Calculated properties

clean, distorted cubic TaN(100) surface, C atom (bonded to 3 H and In) of intact adsorbed InMe3, surface coverage 0.65 nm⁻² by r²SCAN ΔSCF on r²SCAN+rVV10 geometries (remark: its lab check passed, but had no case like this; the thin slab distorts; the surface is metastable, as it has a lower form; the slab is probably too thin, so it may be 0.4 eV off; at best metastable, as a reacted form is lower) => EB(C 1s) (EF = 0, calibrated to one experimental line) 284.47 eV
hydroxylated anatase TiO2(001) at a terminal OH coverage of 4.7 nm⁻², C atom (in CHO2; bonded to H and 2 O) of the adsorbed product of the step OH* + HCOOH → O2CH* + H2O, surface coverage 0.78 nm⁻² by HSE06 ΔSCF on r²SCAN+rVV10 geometries (remark: the real surface's full reconstruction is left out; the product may have lower forms; less sure, as electrons probably drifted into a level that the hole pulls down) => C 1s core ionization energy (relative to the vacuum level of the surface with no adsorbate, calibrated using one experimental peak) 295.08 eV